Calculated properties

BaHf(BO3)2 (space group R-3c), B vacancy by r²SCAN with HSE06 band edges (remark: further charges may be stable) → charge-state transition level (3-/2-) referenced to the VBM 2.76 eV, charge-state transition level (3-/2-) under the CBM 3.83 eV
CsErZnSe3 (space group Cmcm), Er vacancy by r²SCAN+rVV10 with HSE06 band edges (remark: further charges may be stable; 4f levels left out) → charge-state transition level (-/+) referenced to the VBM 0.72 eV, charge-state transition level (-/+) under the CBM 2.33 eV, charge-state transition level (3-/2-) referenced to the VBM 1.62 eV, charge-state transition level (3-/2-) under the CBM 1.43 eV
corundum (alumina), silicon–vacancy defect pair (Si_Al–V_Al) by r2SCAN (remark: Si_Al–v_Al can rearrange into a lower defect) → charge-state transition level (0/+) referenced to the VBM 0.37 eV, charge-state transition level (-/0) referenced to the VBM 0.72 eV, charge-state transition level (2-/-) referenced to the VBM 1.02 eV
Cu2Ga2TeS3 (space group C2), Tm on Cu's site by HSE06 (remark: further charges may be stable; 4f levels left out) → charge-state transition level (0/2+) referenced to the VBM 1.00 eV, charge-state transition level (0/2+) under the CBM 0.77 eV
calcium pyrotantalate (space group C2/m, #12), hydrogen in an interstitial position (H_i) by r²SCAN with HSE06 band edges → charge-state transition level (-/+) referenced to the VBM 4.23 eV, charge-state transition level (-/+) under the CBM 2.02 eV
Na2SiO2(OH)2·4H2O (space group P-1), H vacancy, site 2i at 0.28 0.92 0.44 by HSE06 → charge-state transition level (0/+) referenced to the VBM 1.64 eV, charge-state transition level (0/+) under the CBM 4.77 eV, charge-state transition level (-/0) referenced to the VBM 1.97 eV, charge-state transition level (-/0) under the CBM 4.43 eV
MgHg3S4 (space group P-43m, #215), mercury antisite on the magnesium site (Hg_Mg) by HSE06 (remark: further charges may be stable) → charge-state transition level (0/2+) referenced to the VBM 0.19 eV, charge-state transition level (0/2+) under the CBM 1.17 eV
aluminum nitride, gallium–sulfur defect pair (Ga_Al–S_N) by PBE0 → charge-state transition level (0/+) referenced to the VBM 5.57 eV, charge-state transition level (-/0) referenced to the VBM 5.67 eV
tricalcium aluminate (space group I4/mmm, #139), hydrogen in an interstitial position (H_i) by HSE06 → charge-state transition level (-/+) referenced to the VBM 1.73 eV, charge-state transition level (-/+) under the CBM 2.48 eV
In3GaN4 (space group Cm, #8), vanadium at the gallium position by r²SCAN with HSE06 band edges (remark: further charges may be stable) → charge-state transition level (+/2+) referenced to the VBM 0.98 eV, charge-state transition level (+/2+) under the CBM 0.03 eV, charge-state transition level (0/+) referenced to the VBM 1.00 eV, charge-state transition level (0/+) under the CBM 0.01 eV
HfZrO4 (space group Pc), Al on Zr's site next to Ga on Hf's site, an ordered alloy by PBE0 (remark: some electrons of Al_Zr–Ga_Hf(-4) may be the host's own; the host may rearrange around Al_Zr–Ga_Hf(-4)) → charge-state transition level (4-/2-) referenced to the VBM 5.80 eV
Ca3MgO4 (space group Cmmm, #65), vanadium at the magnesium position by HSE06 → charge-state transition level (2+/3+) referenced to the VBM 0.78 eV, charge-state transition level (2+/3+) under the CBM 4.83 eV, charge-state transition level (+/2+) referenced to the VBM 1.86 eV, charge-state transition level (+/2+) under the CBM 3.75 eV, charge-state transition level (0/+) referenced to the VBM 3.07 eV, charge-state transition level (0/+) under the CBM 2.55 eV
wurtzite-stannite Cu2HgGeS4 (space group Pmn21, #31), mercury antisite on the copper site (Hg_Cu) by HSE06 (remark: further charges may be stable) → charge-state transition level (0/+) referenced to the VBM 1.18 eV, charge-state transition level (0/+) under the CBM 0.01 eV
SrLaMgTaO6 (space group Pc), interstitial H by HSE06 → charge-state transition level (-/+) referenced to the VBM 4.12 eV, charge-state transition level (-/+) under the CBM 1.68 eV
tin disulfide (space group Fd-3m, #227), fluorine at the sulfur position (F_S) by HSE06 (remark: further charges may be stable) → charge-state transition level (0/+) referenced to the VBM 2.03 eV, charge-state transition level (0/+) under the CBM 0.04 eV
gallium nitride, lithium in an interstitial position (Li_i) by DD-RSH-CAM → charge-state transition level (0/+) referenced to the VBM 3.60 eV, charge-state transition level (0/+) under the CBM 0.03 eV